At the r²SCAN level, Ag₃Ge₅P₆ (I4̄3m) shows a magnetic moment of 0.00 μB per atom.

At the the study of a defect (r2SCAN, against HSE06's band edges) level, germanium replacing phosphorus (Ge_P) in beta-zinc diphosphide (P2₁/c) shows a mid-gap defect formation energy in the most favourable chemical-potential limit of 0.90 eV.

According to an optimally tuned hybrid (PBE-based), Al₂BiAs (I4̄2d) has a tuned SR EXX fraction of 29.7 % and a spread of the Wannier function used for tuning of 4.12 Å².

At the r²SCAN level, a (101̄1)-oriented surface of SrAgSb (P6₃/mmc) shows an IP of 2.89 eV.

At the the study of a defect in DD-RSH-CAM (with r2SCAN's lattice and size correction) level, an indium-on-yttrium antisite defect (In_Y) in Y₃InO₆ (R3̄) shows a DD-RSH-CAM donor transition level below the conduction band minimum of 5.01 eV, a DD-RSH-CAM acceptor transition level of the defect relative to the valence band maximum of 5.75 eV and a min(ET − EV, EC − ET) for the deepest defect level in DD-RSH-CAM of 1.56 eV.

According to r2SCAN+rVV10, wurtzite-derived orthorhombic zinc tin nitride (Pna2₁) has a shear modulus G of 69 GPa and a Young's modulus of elasticity of 181 GPa.

According to RPBE, the (0001) surface of Fe2Co3Ga (P-3m1) has a surface energy γ of 2.02 J m-2.

At the r2SCANh level, CaMg15Sn16O48 (R3) shows a cell volume per atom of 11.3 A^3/atom.

According to r²SCAN, TiRh₃Zn₂ (Cmmm) has a cell volume per atom of 13.7 A^3/atom.

At the r²SCAN level, ScZr3Sb2 (P4mm) shows a shear modulus G of 42 GPa and a Young's modulus of elasticity of 111 GPa.

At the r²SCAN level, Pd₂B (Pnnm) shows a shear modulus G of 49 GPa and a Young's modulus of elasticity of 136 GPa.

At the r2SCAN, from the Fermi surface level, Rh₄Ga₃Si (R3) shows an average plasma frequency of 3.83 eV.

According to r²SCAN, ZnGa₂GeO₆ (R3) has a cell volume per atom of 9.8 A^3/atom.

At the r²SCAN level, BaCuScTe₃ (Cmcm) shows a shear modulus G of 24 GPa and a Young's modulus of elasticity of 59 GPa.

According to r²SCAN, Sc₃Sb₂Se (C2/m) has a shear modulus G of 46 GPa and a Young's modulus of elasticity of 114 GPa.

At the HSE06 level, Cu2InAlSe4 (I-4) shows a computed smallest valence-to-conduction band separation at the same k-point of 1.50 eV and a bandgap calculated with spin–orbit coupling (SOC) of 1.42 eV.